{"compound": "monoclinic ordered Mg0.5Hg0.5Se", "space_group": "#11", "method": "r²SCAN", "lattice parameter a [Å]": 4.045, "lattice parameter b [Å]": 6.863, "lattice parameter c [Å]": 7.128}
{"compound": "tetragonal Sc5AuCu4", "space_group": "#123", "method": "r²SCAN", "lattice parameter a [Å]": 3.258, "lattice parameter c [Å]": 16.44, "crystal density [g/cc]": 6.431, "avg. NN distance rNN [Å]": 2.820, "shortest interatomic distance [Å]": 2.809}